DFT results

* PbNiC2O6 (space group R-3m): DFT-HSE06 hole effective mass (harmonic mean over directions) 1.644 m₀, maximum spin magnetic moment on a single atom 1.778 μ_B